According to r2SCAN+U, monoclinic Ac3Cu2RuO9 (space group C2/m, #12) has a Cu 3d electron count per atom (filled states) of 9.2, a barycentre of the filled part of the Cu 3d band referenced to the Fermi energy of -4.44 eV, an Ac 6d electron count per atom (filled states) of 1.0, a barycentre of the filled part of the Ac 6d band referenced to the Fermi energy of -4.28 eV, an Ac 5f electron count per atom (filled states) of 0.4 and a barycentre of the filled part of the Ac 5f band referenced to the Fermi energy of -3.97 eV. At the r2SCAN meta-GGA level, monoclinic Ti3NbFe (space group C2/m, #12) shows a Ti 3d electron count per atom (filled states) of 2.9, a barycentre of the filled part of the Ti 3d band referenced to the Fermi energy of -1.42 eV, a Nb 4d electron count per atom (filled states) of 4.4, a barycentre of the filled part of the Nb 4d band referenced to the Fermi energy of -1.78 eV, a Fe 3d electron count per atom (filled states) of 6.9 and a barycentre of the filled part of the Fe 3d band referenced to the Fermi energy of -2.22 eV. According to r2SCAN+rVV10, orthorhombic In4SnSe7 (space group Pmn21, #31) has an In 5s electron count per atom (filled states) of 1.0, a band center ε_5s − E_VBM of occupied In states of -5.98 eV, an In 5p electron count per atom (filled states) of 1.6, a Sn 5s electron count per atom (filled states) of 1.9, a band center ε_5s − E_VBM of occupied Sn states of -5.48 eV and a Sn 5p electron count per atom (filled states) of 1.7. At the r2SCAN meta-GGA level, tetragonal MgMnPd6 (space group P4/mmm, #123) shows a Mn 3d electron count per atom (filled states) of 5.4, a barycentre of the filled part of the Mn 3d band referenced to the Fermi energy of -2.98 eV, a Pd 4d electron count per atom (filled states) of 9.4 and a barycentre of the filled part of the Pd 4d band referenced to the Fermi energy of -2.64 eV. At the r2SCAN+U level, monoclinic Ca2HfWO6 (space group P21/c, #14) shows a Hf 5d electron count per atom (filled states) of 1.8, a band center ε_5d − E_VBM of occupied Hf states of -5.22 eV, a W 5d electron count per atom (filled states) of 3.6, a band center ε_5d − E_VBM of occupied W states of -4.16 eV, an O 2p electron count per atom (filled states) of 5.1 and a band center ε_2p − E_VBM of occupied O states of -4.29 eV. According to r2SCAN+U, monoclinic Rb3Cu2CoF9 (space group C2, #5) has a Rb 4p electron count per atom (filled states) of 6.0, a band center ε_4p − E_VBM of occupied Rb states of -8.37 eV, a Cu 3d electron count per atom (filled states) of 9.1, a band center ε_3d − E_VBM of occupied Cu states of -3.54 eV, a Co 3d electron count per atom (filled states) of 7.1 and a band center ε_3d − E_VBM of occupied Co states of -2.13 eV. At the r2SCAN meta-GGA level, tetragonal Nb2FeIn (space group P4/mmm, #123) shows an In 5p electron count per atom (filled states) of 2.3 and a barycentre of the filled part of the In 5p band referenced to the Fermi energy of -3.15 eV. According to r2SCAN+rVV10, C14H26NiO6 (space group P-1) has a Ni 3d electron count per atom (filled states) of 8.2, a band center ε_3d − E_VBM of occupied Ni states of -1.53 eV, a H 1s electron count per atom (filled states) of 0.6, a band center ε_1s − E_VBM of occupied H states of -5.86 eV, a C 2p electron count per atom (filled states) of 2.8 and a band center ε_2p − E_VBM of occupied C states of -5.68 eV. At the r2SCAN+rVV10 level, triclinic C18H18N4O4 (space group P-1, #2) shows a C 2p electron count per atom (filled states) of 2.8, a band center ε_2p − E_VBM of occupied C states of -4.35 eV, a H 1s electron count per atom (filled states) of 0.7, a band center ε_1s − E_VBM of occupied H states of -4.92 eV, an O 2p electron count per atom (filled states) of 4.4 and a band center ε_2p − E_VBM of occupied O states of -3.21 eV. At the r2SCAN meta-GGA level, orthorhombic Ta2Ru3Ga (space group Cmmm, #65) shows a Ta 5d electron count per atom (filled states) of 3.7, a barycentre of the filled part of the Ta 5d band referenced to the Fermi energy of -4.03 eV, a Ru 4d electron count per atom (filled states) of 7.3, a barycentre of the filled part of the Ru 4d band referenced to the Fermi energy of -3.63 eV, a Ga 4s electron count per atom (filled states) of 1.0 and a barycentre of the filled part of the Ga 4s band referenced to the Fermi energy of -8.32 eV. At the r2SCAN+rVV10 level, trigonal Ca(SCN)2·4H2O (space group P3221, #154) shows a H 1s electron count per atom (filled states) of 0.4, a band center ε_1s − E_VBM of occupied H states of -7.45 eV, a S 3p electron count per atom (filled states) of 4.3 and a band center ε_3p − E_VBM of occupied S states of -1.72 eV. At the r2SCAN meta-GGA level, monoclinic PrCuS2 (space group P21/c, #14) shows a Pr 5d electron count per atom (filled states) of 1.9, a Cu 3d electron count per atom (filled states) of 9.7, a band center ε_3d − E_VBM of occupied Cu states of -2.01 eV, a S 3p electron count per atom (filled states) of 4.8 and a band center ε_3p − E_VBM of occupied S states of -3.19 eV.